Simulation summary

crystal, space group, case, method, volume per atom [Å3/atom]
stannite-type CuInMn2Se4, -, ε_biax = -1.5% in the (001) plane, hybrid DFT (HSE06), 25.1
RbPtO6Cl, P312, -, optB88-vdW, 15.1